Simulation summary

| Crystal | Symmetry | Case | Functional | Result |
|---|---|---|---|---|
| orthorhombic black P | - | under +1.5% shear between [100] and [001] | optPBE-vdW | strain energy Es 0.753 meV atom⁻¹; σ_shear 0.776 GPa |
| rubidium gallium hydride (RbGaH4) | F-43m, #216 | -0.5% biaxial strain parallel to (111) | DFT (r2SCAN) | strain energy Es 0.054 meV atom⁻¹; mean in-plane stress σ∥ (positive = tensile) -0.097 GPa |
| ruthenium selenide (RuSe2) | C2/m, #12 | under +2.4% shear between [001] and [010] | HSE06+D3(BJ) | strain energy Es 2.817 meV atom⁻¹; σ_shear 2.009 GPa |
| gold copper aluminum selenide (AuCuAl2Se4) | I-4, #82 | under +2.25% shear between [100] and [001] | DFT (r2SCAN) | strain energy Es 0.428 meV atom⁻¹; σ_shear 0.244 GPa |
| AlBN2 | R3m, #160 | uniaxial strain ε = +1.6% along [0001] | DFT-LDA | strain energy Es 4.200 meV atom⁻¹; σ_uniaxial (tensile > 0) 10.44 GPa |
| InGa5P5Sb | P3m1 | +2.4% biaxial strain in the (0001) plane | SevenNet-0 (machine-learned potential) | strain energy Es 8.734 meV atom⁻¹; mean in-plane stress σ∥ (positive = tensile) 2.454 GPa |
| Ga4NP2As | Cm, #8 | -1.2% biaxial strain parallel to (001) | SevenNet-0 (machine-learned potential) | strain energy Es 1.846 meV atom⁻¹; mean in-plane stress σ∥ (positive = tensile) -1.298 GPa |
| zinc-blende GaAs | - | under +1.5% shear between [110] and [001] | GFN1-xTB (tight binding) | strain energy Es 0.591 meV atom⁻¹; σ_shear 0.532 GPa |
| copper niobium oxide (CuNbO3) | C2/m, #12 | -1.5% biaxial strain parallel to (100) | DFT (r2SCAN) | strain energy Es 1.762 meV atom⁻¹; mean in-plane stress σ∥ (positive = tensile) -1.375 GPa |
| rhombohedral Bi2Te3 | R-3m | +3% uniaxial strain along [11-20], other dimensions held | GFN1-xTB (tight binding) | strain energy Es 6.720 meV atom⁻¹; σ_uniaxial (tensile > 0) 2.166 GPa |
| lithium hafnium iridium germanide (LiHfIrGe) | F-43m, #216 | under +3% shear between [001] and [110] | DFT (r2SCAN) | strain energy Es 4.608 meV atom⁻¹; σ_shear 3.273 GPa |
| tantalum arsenide (TaAs) | I4_1md, #109 | +1.5% strain along the [001] axis, no transverse cell relaxation | SevenNet-0+D3(BJ) (machine-learned potential) | strain energy Es 2.222 meV atom⁻¹; σ_uniaxial (tensile > 0) 2.705 GPa |
| Ga2InBSb4 | Pm, #6 | +3% biaxial strain parallel to (001) | r²SCAN+D4 | strain energy Es 17.32 meV atom⁻¹; mean in-plane stress σ∥ (positive = tensile) 3.257 GPa |
| rock-salt CaO | - | -0.8% biaxial strain parallel to (111) | r²SCAN+D3(BJ)-ATM | strain energy Es 1.406 meV atom⁻¹; mean in-plane stress σ∥ (positive = tensile) -2.083 GPa |
| In2LiSbTe2 | I-4m2, #119 | -1.5% biaxial strain parallel to (110) | PET-OMAD-S (machine-learned potential) | strain energy Es 1.810 meV atom⁻¹; mean in-plane stress σ∥ (positive = tensile) -0.572 GPa |
| Ga4In2NP4As | P1, #1 | -1% biaxial strain parallel to (100) | PET-OMAD-S+D3(BJ) (machine-learned potential) | strain energy Es 1.722 meV atom⁻¹; mean in-plane stress σ∥ (positive = tensile) -1.407 GPa |